DFT results

fluorinated β-Ga₂O₃(010) with 11.6 F/nm², reaction Ga(CH3)* + F* + Al(CH3)3(g) → Ga(CH3)2* + AlF(CH3)2(g) at a top Ga atom (originally bonded to 3 F and 2 O), 1.37 nm² cell
functional: RPBE//r2SCAN+rVV10
remark: not checked against measurements; a state may be metastable; the surface is metastable, as it has a lower form
ΔE_rxn for the ligand-uptake step: -0.96 eV